Computed values

r²SCAN gives Al on Hf's site next to Ca on Hf's site in monoclinic HfO2 (P21/c) (remark: the host may rearrange around Al_Hf–Ca_Hf(-1)) a metastable (2−/−) thermodynamic transition level above the valence band edge of 1.00 eV.